At the WC level, TaCuGe2 in P4/nmm shows an average volume per atom of 15.0 A^3/atom. According to PBEsol+D3, LiNO2 in Amm2 has a theoretical Eg of 0.77 eV. At the rSCAN level, Ti2CuGe in P4/mmm shows a density of electronic states g(E) within roughly 0.2 eV on either side of the Fermi level of 0.922 states/eV per atom and an average Fermi velocity of 2.688 10⁵ m/s. At the GFN1-xTB (tight binding) level, TiS3 in Cmcm (-1.5% biaxial strain in the (010) plane) (remark: doubtful: it relaxed to a cell whose proportions differ from the given one's by over 8%; without LO-TO splitting) shows a highest Γ-point phonon frequency of 454 1/cm. Experiment gives unstrained TiS3 (P21/m) a highest zone-centre phonon of 562 cm⁻¹ (298 K, Ag mode, Raman). At the rMS-RPBEl level, ZnHfN2 in P3m1 (+3% uniaxial strain along [0001]) shows an energy relative to the unstrained structure of 11.14 meV/atom and an applied uniaxial stress (σ > 0 for tension) of 9.553 GPa. At the r²SCAN level, TiPtSSe3 in Pm (remark: doubtful: it includes the strain energy of another functional's geometry) shows an E_form of -0.86 eV atom⁻¹. At the v2-sregTM level, CaSc2O4 in Fd-3m shows a hole effective mass (harmonic mean over directions) of 1.580 mₑ. According to PET-OMat-S (machine-learned potential), Zn4SSe3 in P3m1 (at 1.5 GPa) (remark: without LO-TO splitting) has a highest Γ-point phonon frequency of 308 1/cm. According to LAK, ZnPbP2 in P-4m2 has a theoretical Eg of 0.00 eV. At the PET-OMat-S (machine-learned potential) level, Mg4PdAl in I422 shows a bulk modulus of 57 GPa. According to optB88-vdW, SrAg2Se2 in P-3m1 (remark: without LO-TO splitting) has a highest Γ-point phonon frequency of 162 1/cm. At the r²SCAN level, ZrWGeSi3 in P4mm shows an E_form of -0.23 eV atom⁻¹.